First-principles data

With r2SCAN + T-matrix, we obtain for Ca_Si in 4H-SiC (4H phase, silicon k position, net charge -2 on the defect) (remark: not checked against measurements; the defect's scattering is probably a little low; a weak resonance can come from the cell's size) a frequency of resonant phonon scattering of 5.0 THz.